Computed values

- thiophene adsorbed on amorphous SiO2 with 4.1 OH per nm², molecular adsorption, coverage 0.69 nm⁻²: HSE06-D3//r²SCAN+rVV10 (remark: the same calculation in r2SCAN+rVV10 missed its lab check; one small patch, and a learned potential made the glass; the surface is metastable, as it has a lower form) adsorption energy (negative if bound) -0.78 eV